At the DFT (r2SCAN) level, cubic BaAl$_{3}$O(BO$_{3}$)$_{3}$ [P2$_{1}$3, cubic] shows a formation energy of -2.98 eV atom⁻¹. According to DFT (r2SCAN), tetragonal Rb$_{2}$Ba$_{4}$Ti$_{2}$O$_{9}$ [I4/m, tetragonal] has a formation energy of -2.92 eV atom⁻¹.